Simulation summary

LaYPt4Ga4 (P4mm) by r²SCAN (remark: doubtful: it includes the strain energy of another functional's geometry) -> energy of formation -1.06 eV/atom
intermetallic Ta2Ru3Al3 (Pmmm) by PET-OMat-S (machine-learned potential) -> energy of formation -0.44 eV/atom
Ca2Si2Se3Te3 (Cm) by vdW-DF-cx (remark: doubtful: it includes the strain energy of another functional's geometry) -> energy of formation -0.62 eV/atom
CsRbClI (R3m) by PET-OMAD-S (machine-learned potential) -> energy of formation -1.80 eV/atom